Calculated properties

formula; space group; case; measured; theory; result
WZrSe₃Te; No. 156; on the lattice of WMoSe3Te; -; PBEsol; near-Fermi-level density of states (DOS, window half-width ≈ 0.2 eV) 0.387 states/eV per atom
Pb₂LaTaO₆; No. 148; -; -; MACE-MPA-0+D3(BJ) (machine-learned potential); bulk modulus 114 GPa
KO₃Br; No. 160; +3% shear strain between [0001] and [11-20]; unstrained KO3Br (R3m): static permittivity = 7.3 (298 K, at 2 MHz); PBEsol; low-frequency dielectric constant 6.9
TiGe; No. 166; -; -; r2SCAN; average volume per atom 16.2 Å³ per atom